First-principles data

r2SCAN+rVV10 run on pristine GaAs(110), S atom (bonded to 2 H, and to Ga of the surface) of intact adsorbed H2S, coverage 0.74 per nm² finished: bond distance R(S–H) = 1.37 Å, r(S_ads–Ga_surf) = 2.51 Å, z coordinate relative to the highest non-hydrogen atom of the slab without adsorbate = 1.6 Å